DFT (PBEsol) run on perovskite GdScO3, (001) film at 0% biaxial strain, space group Pnma (remark: not checked against measurements; functionals give different space groups) finished: strain energy relative to the stress-free cell = 0.1 meV per formula unit, mean in-plane stress (positive if tensile) = -0.1 GPa
DFT-LDA run on perovskite LaAlO3, (001) film at -3% biaxial strain, space group I4/mcm (remark: not checked against measurements) finished: strain energy relative to the stress-free cell = 110.6 meV per formula unit, mean in-plane stress (positive if tensile) = -12.7 GPa
DFT (PBEsol) run on RP Ba3Ti2O7, (001) film at 0% biaxial strain, space group Fmm2 (remark: not checked against measurements) finished: strain energy relative to the stress-free cell = 0.1 meV per formula unit, mean in-plane stress (positive if tensile) = 0.0 GPa
r²SCAN+rVV10 run on TiO2 (rutile), (100) film strained 50% of the way to the lattice of SnO2, space group Pnn2 (remark: not checked against measurements) finished: strain energy relative to the stress-free cell = 72.9 meV per formula unit, mean in-plane stress (positive if tensile) = 9.3 GPa, strain imposed on the film's plane through the basal lattice constant (positive if tensile) = 1.78 %, strain imposed on the film's plane through lattice constant c (positive if tensile) = 4.24 %
r²SCAN+rVV10 run on RP Sr4Ti3O10, (001) film clamped to the lattice of SrRuO3, space group I4/mmm (remark: not checked against measurements) finished: strain energy relative to the stress-free cell = 7.9 meV per formula unit, mean in-plane stress (positive if tensile) = 1.4 GPa, imposed biaxial strain (positive if tensile) = 0.42 %
r²SCAN+rVV10 run on Ba-substituted perovskite SrTiO3 (1 Ba on Sr sites per 4 formula units), (001) film at +3% biaxial strain, space group Pmm2 (remark: not checked against measurements; for one orientation of the dopants; its symmetry isn't settled) finished: strain energy relative to the stress-free cell = 66.7 meV per formula unit, mean in-plane stress (positive if tensile) = 5.4 GPa
DFT-LDA run on oxygen-deficient Al-doped rutile TiO2 (2 Ti-site Al and 1 O vacancy in 8 f.u.), lowest arrangement found, (110) film at +1% biaxial strain, space group Cm (remark: not checked against measurements) finished: strain energy relative to the stress-free cell = 9.9 meV per formula unit, mean in-plane stress (positive if tensile) = 5.1 GPa
DFT (PBEsol) run on Zr-substituted perovskite SrTiO3 (1 Zr on Ti sites per 4 formula units), (001) film at -1% biaxial strain, space group P1 (remark: not checked against measurements; for one orientation of the dopants; its symmetry isn't settled) finished: strain energy relative to the stress-free cell = 1.8 meV per formula unit, mean in-plane stress (positive if tensile) = -0.9 GPa
DFT (PBEsol) run on TiO2 (rutile), (001) film strained 25% of the way to the lattice of MoO2, space group I212121 (remark: not checked against measurements; its symmetry isn't settled) finished: strain energy relative to the stress-free cell = 11.5 meV per formula unit, mean in-plane stress (positive if tensile) = 4.1 GPa, imposed biaxial strain (positive if tensile) = 1.37 %
DFT-LDA run on oxygen-deficient Al-doped rutile TiO2 (2 Ti-site Al and 1 O vacancy in 16 f.u.), lowest arrangement found, (110) film at -1% biaxial strain, space group Fmm2 (remark: not checked against measurements; the rutile cell can't hold a distortion that may lower it; for one orientation of the dopants) finished: strain energy relative to the stress-free cell = 10.5 meV per formula unit, mean in-plane stress (positive if tensile) = -5.8 GPa
DFT-LDA run on anatase polymorph of TiO2, (101) film at +1% biaxial strain, space group C2/m (remark: not checked against measurements) finished: strain energy relative to the stress-free cell = 6.5 meV per formula unit, mean in-plane stress (positive if tensile) = 3.0 GPa
DFT-LDA run on oxygen-deficient Mg-doped rutile TiO2 (1 Ti-site Mg and 1 O vacancy in 8 f.u.), lowest arrangement found, (001) film at -2% biaxial strain, space group Cm (remark: not checked against measurements) finished: strain energy relative to the stress-free cell = 25.1 meV per formula unit, mean in-plane stress (positive if tensile) = -6.8 GPa
DFT (PBEsol) run on perovskite modification of SrSnO3, (111) film at 0% biaxial strain, space group Pnma (remark: not checked against measurements) finished: strain energy relative to the stress-free cell = 0.0 meV per formula unit, mean in-plane stress (positive if tensile) = 0.2 GPa
DFT (PBEsol) run on perovskite modification of CaZrO3, (001) film at -3% biaxial strain, space group P21/m (remark: not checked against measurements) finished: strain energy relative to the stress-free cell = 115.3 meV per formula unit, mean in-plane stress (positive if tensile) = -10.0 GPa
DFT-LDA run on rutile-type TiO2 with 1 Sn substituted for Ti per 8 formula units, (110) film at -2% biaxial strain, space group C2/m (remark: not checked against measurements) finished: strain energy relative to the stress-free cell = 47.9 meV per formula unit, mean in-plane stress (positive if tensile) = -12.8 GPa
DFT-LDA run on oxygen-deficient Y-doped rutile TiO2 (2 Ti-site Y and 1 O vacancy in 8 f.u.), lowest arrangement found, (110) film clamped to the lattice of MoO2, space group C2 (remark: not checked against measurements; the rutile cell is partly reconstructed; functionals give different space groups; for one orientation of the dopants) finished: strain energy relative to the stress-free cell = 232.2 meV per formula unit, mean in-plane stress (positive if tensile) = -0.1 GPa, strain imposed on the film's plane through the basal lattice constant (positive if tensile) = 2.52 %, strain imposed on the film's plane through lattice constant c (positive if tensile) = -11.03 %
DFT (PBEsol) run on 4-formula-unit SrTiO3 perovskite supercell with 1 La substituted for Sr and 1 Al for Ti, lowest arrangement found, (001) film at -1% biaxial strain, space group P2 (remark: not checked against measurements; for one orientation of the dopants) finished: strain energy relative to the stress-free cell = 4.5 meV per formula unit, mean in-plane stress (positive if tensile) = -2.0 GPa
DFT-LDA run on TiO2 in the rutile structure with Al on 1 of the Ti sites and H on 1 of the interstitial sites in 8 formula units, lowest arrangement found, (110) film clamped to the lattice of SnO2, space group P1 (remark: not checked against measurements) finished: strain energy relative to the stress-free cell = 325.9 meV per formula unit, mean in-plane stress (positive if tensile) = 18.1 GPa, strain imposed on the film's plane through the basal lattice constant (positive if tensile) = 4.09 %, strain imposed on the film's plane through lattice constant c (positive if tensile) = 9.56 %
DFT-LDA run on perovskite SrTiO3, (110) film at +1% biaxial strain, space group Cc (remark: not checked against measurements) finished: strain energy relative to the stress-free cell = 11.6 meV per formula unit, mean in-plane stress (positive if tensile) = 3.2 GPa
r²SCAN+rVV10 run on Hf-substituted perovskite SrTiO3 (1 Hf on Ti sites per 4 formula units), (001) film at +1% biaxial strain, space group P1 (remark: not checked against measurements; for one orientation of the dopants) finished: strain energy relative to the stress-free cell = 18.6 meV per formula unit, mean in-plane stress (positive if tensile) = 3.0 GPa
DFT-LDA run on TiO2 (rutile), (101) film strained 25% of the way to the lattice of RhO2, space group P21/c (remark: not checked against measurements) finished: strain energy relative to the stress-free cell = 1.0 meV per formula unit, mean in-plane stress (positive if tensile) = -1.5 GPa, strain imposed on the film's plane through the basal lattice constant (positive if tensile) = -0.68 %, strain imposed on the film's plane through lattice constant c (positive if tensile) = 1.21 %
DFT (PBEsol) run on TiO2 (rutile), (101) film strained 50% of the way to the lattice of RuO2, space group P21/c (remark: not checked against measurements) finished: strain energy relative to the stress-free cell = 4.4 meV per formula unit, mean in-plane stress (positive if tensile) = -2.7 GPa, strain imposed on the film's plane through the basal lattice constant (positive if tensile) = -1.38 %, strain imposed on the film's plane through lattice constant c (positive if tensile) = 2.63 %
DFT (PBEsol) run on perovskite modification of BaSnO3, (001) film at 0% biaxial strain, space group I4/mcm (remark: not checked against measurements; its symmetry isn't settled) finished: strain energy relative to the stress-free cell = 0.2 meV per formula unit, mean in-plane stress (positive if tensile) = -0.1 GPa
DFT-LDA run on Ruddlesden-Popper Sr3Ti2O7, (001) film at 0% biaxial strain, space group I4/mmm (remark: not checked against measurements) finished: strain energy relative to the stress-free cell = 0.0 meV per formula unit, mean in-plane stress (positive if tensile) = 0.0 GPa
DFT (PBEsol) run on TiO2 in the rutile structure with Al on 1 of the Ti sites and H on 1 of the interstitial sites in 8 formula units, lowest arrangement found, (110) film clamped to the lattice of RuO2, space group P1 (remark: not checked against measurements) finished: strain energy relative to the stress-free cell = 85.5 meV per formula unit, mean in-plane stress (positive if tensile) = 4.0 GPa, strain imposed on the film's plane through the basal lattice constant (positive if tensile) = -2.63 %, strain imposed on the film's plane through lattice constant c (positive if tensile) = 5.41 %
r²SCAN+rVV10 run on perovskite modification of CaTiO3, (001) film clamped to the lattice of LaNiO3, space group P21/m (remark: not checked against measurements) finished: strain energy relative to the stress-free cell = 0.1 meV per formula unit, mean in-plane stress (positive if tensile) = -0.1 GPa, imposed biaxial strain (positive if tensile) = -0.08 %
DFT-LDA run on perovskite modification of CaHfO3, (110) film at 0% biaxial strain, space group P-1 (remark: not checked against measurements) finished: strain energy relative to the stress-free cell = 11.1 meV per formula unit, mean in-plane stress (positive if tensile) = -0.4 GPa
DFT (PBEsol) run on RP Sr5Ti4O13, (001) film clamped to the lattice of SrMoO3, space group Cmc21 (remark: not checked against measurements) finished: strain energy relative to the stress-free cell = 103.5 meV per formula unit, mean in-plane stress (positive if tensile) = 3.4 GPa, imposed biaxial strain (positive if tensile) = 1.68 %
DFT-LDA run on rutile TiO2 with 1 Si for Ti in 8 formula units, (101) film clamped to the lattice of SnO2, space group P1 (remark: not checked against measurements) finished: strain energy relative to the stress-free cell = 162.2 meV per formula unit, mean in-plane stress (positive if tensile) = 11.8 GPa, strain imposed on the film's plane through the basal lattice constant (positive if tensile) = 4.84 %, strain imposed on the film's plane through lattice constant c (positive if tensile) = 10.27 %
r²SCAN+rVV10 run on Ba-substituted perovskite SrTiO3 (3 Ba on Sr sites per 4 formula units), lowest arrangement found, (001) film at +3% biaxial strain, space group Pmm2 (remark: not checked against measurements; for one orientation of the dopants) finished: strain energy relative to the stress-free cell = 47.8 meV per formula unit, mean in-plane stress (positive if tensile) = 4.1 GPa
r²SCAN+rVV10 run on perovskite modification of PbTiO3, (001) film at -1% biaxial strain, space group P4mm (remark: not checked against measurements; functionals give different space groups) finished: strain energy relative to the stress-free cell = 23.5 meV per formula unit, mean in-plane stress (positive if tensile) = 3.5 GPa
DFT-LDA run on RP Ca2ZrO4, (001) film at 0% biaxial strain, space group Pbca (remark: not checked against measurements) finished: strain energy relative to the stress-free cell = 13.1 meV per formula unit, mean in-plane stress (positive if tensile) = 0.0 GPa